Fe₂PtPdNi₄ intermetallic (P4/mmm), V_Pt⁰, 32-site supercell, all Δμ = 0 relative to the elemental phases / PBEsol / defect formation enthalpy ΔHf: 2.5 eV
In₂SeS (Imm2), V_In⁰ (site 1 of 4), calculated in a cell of 32 atoms / r²SCAN+D3(BJ) / average nearest-neighbor outward relaxation at the defect site: -0.346 Å / maximum atomic displacement in the host lattice: 1.576 Å
HfSbSe₄ (C2/m), ultrathin sheet, 4 monolayers / HSE06+D3(BJ) / computed bandgap energy: 0.0 eV
scandium gallium aluminum nitride (Sc₂GaAlN₄) (Pm), Al_Sc⁰ (site 1 of 2), 32-site supercell, all Δμ = 0 relative to the elemental phases / SevenNet-0+D3(BJ) (machine-learned potential) / defect formation enthalpy ΔHf: 0.6 eV
Sr₃BSbO₃ (P6₃/mmc), Ge_Sb, site fraction 1/6 / PBEsol / M_tot per cell: 1 μ_B / highest spin moment of any atom: 0.475 μ_B
Ba2CaBiO6 (R-3), (11-20) surface, 6.1 Å film / HSE06 / WF: 6.3 eV
Mg3CdZn2O6 (C222) / PBEsol / computed largest eigenvalue gap in the neighborhood of the Fermi level: 1.502 eV / computed gap between the highest occupied and lowest unoccupied levels: 1.502 eV
magnesium vanadium indium sulfide (Mg₂VIn₃S₈) (R3̄m), Cuᵢ⁰, 28-site supercell, all Δμ = 0 relative to the elemental phases / r2SCAN (remark: doubtful: the reference from which the result counts may be unsound) / defect formation enthalpy ΔHf: 0.0 eV